Computed values

O2 precursor or reactant on a fluorinated α-Al2O3(0001) surface with 15.3 bridging fluorine atoms per nm², coverage 0.73 per nm², intact
functional: RPBE-D3//r²SCAN+rVV10
remark: not checked against measurements
adsorbate binding energy Eb (more negative = stronger binding): -0.09 eV

MeOH adsorbed on amorphous SiO2 with 2.1 OSiMe3 and 2.1 OH per nm², coverage 0.69 per nm², intact
functional: rev-vdW-DF2//r²SCAN+rVV10
remark: not checked against measurements; distant slab atoms move, so it may depend on the cell's size; one small patch, and a learned potential made the glass; the surface is metastable, as it has a lower form
adsorbate binding energy Eb (more negative = stronger binding): -0.67 eV

aniline adsorbed on Si(100)-(2×1), with one H on each dimer atom, coverage 0.85 per nm², intact
functional: ωB97M-V//r²SCAN+rVV10
remark: not checked against measurements
adsorbate binding energy Eb (more negative = stronger binding): -0.46 eV

MoH2Cp2 adsorbed on Mo(110) precovered with 11.4 O per nm², 1.75 nm² cell
functional: r²SCAN+rVV10//rev-vdW-DF2
remark: the same calculation in rev-vdW-DF2 missed its lab check on clean surfaces; the layer has a lower arrangement that the search missed
adsorption energy ΔE_ads (exothermic negative): -2.39 eV

SiMe3(NHSiMe3) adsorbed on fluorinated monoclinic HfO2(-111), with 18.3 F per nm², coverage 0.76 per nm², intact
functional: rev-vdW-DF2//r²SCAN+rVV10
remark: not checked against measurements; the surface is metastable, as it has a lower form; a bond of the surface opens
adsorbate binding energy Eb (more negative = stronger binding): -0.56 eV

Ru(C6H6)(chd) adsorbed on Ru(0001) precovered with 1.3 C6H6 per nm², 1.59 nm² cell, chd: 1,3-cyclohexadiene
functional: rev-vdW-DF2
remark: this method missed its lab check on clean surfaces
adsorption energy ΔE_ads (exothermic negative): -1.24 eV
adsorption energy relative to that on the clean surface (positive = destabilized): 0.52 eV